Calculated properties

Calculations on an O atom (bonded to 1 H at 0.96 Å, 1 Zn at 2.00 Å and 1 In at 2.29 Å; bonded to the added H; 6.0 Å into the amorphous InGaZn4O7 from the interface) at Sn on Zn's site with added H (charge +3; 6.2 Å into the amorphous InGaZn4O7 from the interface) in a stack of amorphous InGaZn4O7 with an amorphous Al2O3 overlayer with r2SCAN ΔSCF on HSE06 geometries (remark: atoms' shifts narrowly missed their lab check; one small model of the interface; includes a wider rearrangement of the stack) yield an O 1s core-level shift relative to the same atom in the defect-free structure of 2.94 eV.
Calculations on a Mo substitutional on Al (MoAl) in AlN (total spin moment of 3 μB in the 0 charge state and 4 μB in the -1 charge state, with a metastable structure in the 0 charge state) with DFT-HSE06 yield a ΔQ in the one-dimensional configuration coordinate diagram (0/-1) of 1.50 amu^½ Å and a largest atomic displacement between the 0 and -1 charge states of 0.12 Å.
Calculations on a Ru substitutional on In (RuIn) in InP (μ_tot(q = 0) = 1 μB, μ_tot(q = -1) = 2 μB) with DFT-r2SCAN (remark: one charge would lose its carrier to a band; such values missed their lab check) yield a spectral width of the emission at T = 0 K (h⁺ capture, initial q = -1) of 0.13 eV.
With G0W0@ωB97X-D3(BJ)//ωB97X-D3(BJ), we obtain for gaseous AlF (name: aluminium monofluoride) a binding energy of the occupied level numbered 1 from the HOMO, degenerate sets counted once of 9.7 eV.
With DD-PBE0 on HSE06 geometries, we obtain for Al on Y's site next to Al on Y's site in cubic Y2O3 [Ia-3] (charge +1, spin 1/2, on the Y site with 6 O at a mean 2.28 Å and the Y site with 6 O at a mean 2.28 Å, about C1 symmetry) (remark: a lower, rearranged state exists) an integrated spin density summed over all Al sites of -0.01 electrons, an integrated spin density summed over all O sites of 1.03 electrons and an integrated spin density summed over all Y sites of -0.01 electrons.
With r2SCAN on HSE06 geometries, we obtain for a Mn substitutional on Ga neighboring a B substitutional on Ga (MnGa–BGa) in GaN (charge +1, spin 3/2, about C1 symmetry, nucleus: Mn with 4 N at 1.87 to 1.94 Å, part of the defect and with the most spin) a Voronoi atomic spin population ρ of 2.933 electrons.
Calculations on ZrN [Fm-3m, no. 225] (biaxial tension, εxx = εyy, σzz = 0, z ⊥ (111)) with DFT-r2SCAN (remark: past the first instability in r2SCAN) yield a lowest vibrational frequency of a small supercell biaxially strained by 12% (rigid translations removed, imaginary shown as negative) of -1.04 THz, a lowest vibrational frequency of a small supercell biaxially strained by 14% (rigid translations removed, imaginary shown as negative) of -1.92 THz and a lowest vibrational frequency of a small supercell biaxially strained by 16% (rigid translations removed, imaginary shown as negative) of -2.56 THz.
Calculations on Na on C's site in 3C-SiC [F-43m] (charge +2, 1 unpaired electron, Na relaxed off the site, no free-carrier scattering) with PBEsol (partly with r2SCAN force constants) + T-matrix and Boltzmann transport (remark: the same calculation in r2SCAN missed its lab check on dopants that give free carriers; the defect's scattering is probably a little low; leaves out scattering by the defect's spin or reorientation; from a small supercell, whose images affect the defect strongly; rough, as an atom is too loosely held to be harmonic) yield a lattice thermal conductivity (LTC) with 1 × 10^17 defects/cm^3 at T = 300 K of 480 W m⁻¹ K⁻¹, a κph (T = 300 K, n_def = 1 × 10¹⁸ cm⁻³) of 459 W m⁻¹ K⁻¹, a lattice thermal conductivity (LTC) with 1 × 10^19 defects/cm^3 at T = 300 K of 350 W m⁻¹ K⁻¹ and a lattice thermal conductivity κL (300 K, 1e20 defects/cm³) of 164 W m⁻¹ K⁻¹.
Calculations on the band of the C-C stretch of CH bonded to two C and Mo (mixed with the bend of CH bonded to two C and two Mo; the highest in wavenumber of 3 such; 2 modes per cell) at the reacting site after the step aniline → NHPh* + H* (aniline dissociates at a bond to H) on bare Mo(110) (1.1 nm² cell) with rev-vdW-DF2 (remark: not checked against measurements; the product may have lower forms) yield an integrated IR absorption intensity per cell, polarised along the surface normal of 1.5 km/mol.
Calculations on Cd on Si's site in zinc-blende SiGe [F-43m] (an ordered alloy, charge -1, spin 1/2, about Cs symmetry, nucleus: Ge with 3 Si at 2.36 to 2.39 Å and 1 Cd at 2.52 Å, 4.14 Å from the atom with the most spin, mean of 2 alike) with DD-PBE0 on HSE06 geometries (remark: sensitive to the k-mesh) yield a Voronoi atomic spin population ρ of 0.034 electrons.
With rev-vdW-DF2, we obtain for the band of the antisymmetric Ru-C stretch of CH bonded to two C and Ru (mixed with the skeletal bend at C bonded to three C and Ru; skeletal bend at CH bonded to two C and Ru; the lower in wavenumber of 2 such; one mode per cell) at the reacting site after the step Ru(EtCp)2 → C14H17Ru* + H* (Ru(EtCp)2 dissociates at a C-H bond of an ethyl's CH3) on Ir(111) with 0.25 ML of O in fcc hollows, (2×2) (in-plane cell area of 1.0 nm²) (remark: not checked against measurements; the product may have lower forms) an integrated IR absorption intensity per cell, polarised along the surface normal of 0.2 km/mol.
With rev-vdW-DF2, we obtain for a single Sn adatom on monolayer 1T-PtSe2 (remark: the same calculation in r2SCAN+rVV10 missed its lab check on barriers) a hopping barrier along the easiest diffusion direction of 0.161 eV.
With DFT-r2SCAN, we obtain for an O atom (bonded to 1 In and 2 Ga at 1.87 to 2.20 Å) in amorphous oxide of In and Ga in the atomic ratio 3:1 (defect-free, melt-quenched sample 5) (remark: such values missed their lab check; a learned potential made the glass) a nuclear quadrupole coupling constant C_Q of ¹⁷O of 3.81 MHz and a ηQ of 0.88.
Calculations on substitutional Si on the Mo site in amorphous Mo2C (averaged over the different sites) with DFT-r2SCAN (remark: not checked against measurements; a learned potential made the glass; some hops differ from the host atom's; only 2 sites gave a value; sites were chosen for an easy hop of the host's atom) yield a ΔEa vs Mo self-diffusion, vacancy hop (barrier difference − binding) of -0.57 eV.
With RPBE, we obtain for one adsorbed Ge atom on an Pt(100) substrate (remark: not checked against measurements) an adatom binding energy relative to the free atom (negative = bound) of -5.614 eV.
With DFT-HSE06, we obtain for interstitial Rh in beta-Si3N4 [P63/m] (charge +1, spin 1, about S6 symmetry, nucleus: Si with 4 N at 1.71 to 1.76 Å, 2.81 Å from the atom with the most spin, mean of 6 alike) (remark: the isotropic part lacks core polarization) an isotropic part of the ²⁹Si hyperfine tensor of 0.69 MHz and an anisotropic ²⁹Si hyperfine constant b (A∥ = a + 2b) of -0.56 MHz.